formula; space group; case; method; E_vac − EF [eV]
tetragonal MnGaAl(101) surface; P42/mmc, #131; outermost layer 2 Ga, subsurface Mn; r2SCAN meta-GGA; 4.6
trigonal SrLaZn2Si2(0001) surface; P-3m1, #164; outermost layer a half layer of Sr, subsurface ZnSi; r2SCAN meta-GGA; 2.3
tetragonal U2Co2Al(100) surface; P4/mbm, #127; outermost layer Co, subsurface U; r2SCAN meta-GGA; 3.8
monoclinic Cr2VTe4(100) surface; C2/m, #12; outermost layer Te, subsurface Cr; r2SCAN meta-GGA; 5.0
cubic Ta3SiN4(310) surface; Pm-3m, #221; outermost layer TaSiN2, subsurface Ta2N2; r2SCAN meta-GGA; 3.8
monoclinic Ba8AgN2(001) surface; C2/m, #12; outermost layer a half layer of Ag, subsurface 3 Ba; r2SCAN+rVV10; 2.5
cubic RhSn(111) surface; P213, #198; outermost layer a half layer of Sn, subsurface Rh; r2SCAN meta-GGA; 4.4
tetragonal AgCuIn2Se4(101) surface; I-42m, #121; outermost layer Ag, subsurface Se; r2SCAN+rVV10; 4.3
orthorhombic CuSnSbS4(011) surface; Imma, #74; outermost layer a half layer of Sn, subsurface Cu; r2SCAN meta-GGA; 4.8
tetragonal Ru2Sn3(100) surface; -; outermost layer Sn, subsurface Sn and 2 Ru; r2SCAN meta-GGA; 4.4
monoclinic Dy2Al3Si2(11-2) surface; C2/m, #12; outermost layer Si, subsurface Dy2Al3; r2SCAN meta-GGA; 3.8
monoclinic Ga2Al3O8(001) surface; C2/m, #12; outermost layer Al, subsurface Ga; r2SCAN meta-GGA; 5.1
orthorhombic Ti2BN(010) surface; Cmcm, #63; outermost layer TiN, subsurface TiN; r2SCAN meta-GGA; 2.7
BaMg2PtAg; I4mm; (110) surface, ending in BaPtAg over 2 Mg; r2SCAN meta-GGA; 2.8
DyMnB4; Pbam; (110) surface, ending in DyB over B; r2SCAN meta-GGA; 3.8
tetragonal Ca2Pt4Ga3Al(001) surface; P-4m2, #115; outermost layer Ga, subsurface 2 Pt; r2SCAN meta-GGA; 4.7
Y11Ni4In9; Cmmm; (010) surface, ending in half a plane of In over 2 In; r2SCAN meta-GGA; 4.2
monoclinic Bi4InS7(001) surface; Cm, #8; outermost layer S, subsurface Bi; r2SCAN+rVV10; 4.1
high-pressure monoclinic niobium trisulfide(100) surface; -; outermost layer S, subsurface S, Nb, S, S, S, S and Nb; r2SCAN+rVV10; 4.7
rhombohedral Zn2GaCr3Te8(01-12) surface; R-3m, #166; outermost layer a half layer of Cr2Te4, subsurface Zn; r2SCAN+rVV10; 5.0
Sr2ZnAl3; Cm; (20-1) surface, ending in Sr over Al and Al; r2SCAN meta-GGA; 2.5
monoclinic Mn4As3(100) surface; C2/m, #12; outermost layer a half layer of Mn, subsurface As; r2SCAN meta-GGA; 4.4
Zr2Au2In; P4/mbm; (100) surface, ending in Au over Zr; r2SCAN meta-GGA; 4.4
ScPd5S; P4/mmm; (001) surface, ending in half a plane of S over 2 Pd; r2SCAN meta-GGA; 5.3
hexagonal Y6RhSb2(10-10) surface; P-62m, #189; outermost layer Y, subsurface Sb; r2SCAN+rVV10; 3.2
tetragonal Ba3Ta5O15(110) surface; P4/mbm, #127; outermost layer a half layer of O, subsurface a half layer of Ba, O, a half layer of O and Ta2O2; r2SCAN meta-GGA; 1.8
BaPdGe3; I4mm; (101) surface, ending in half a plane of Ba over Ge and Ge; r2SCAN meta-GGA; 2.5
tetragonal Zr2Ga(110) surface; I4/mcm, #140; outermost layer Zr, subsurface 2 Ga; r2SCAN meta-GGA; 3.3
tetragonal ErCoGa5(100) surface; P4/mmm, #123; outermost layer a half layer of Ga, subsurface ErCoGa2; r2SCAN meta-GGA; 4.4
cubic TmRh3C(100) surface; Pm-3m, #221; outermost layer Rh2C, subsurface TmRh; r2SCAN meta-GGA; 5.3
rhombohedral Y8P3Te4S(10-11) surface; R-3m, #166; outermost layer a half layer of Y, subsurface PTe2S; r2SCAN+rVV10; 2.5
orthorhombic Co6GaAl5(021) surface; Cmmm, #65; outermost layer Al, subsurface Co, Al, Co, Al, Co, Al, Co and Al; r2SCAN meta-GGA; 4.4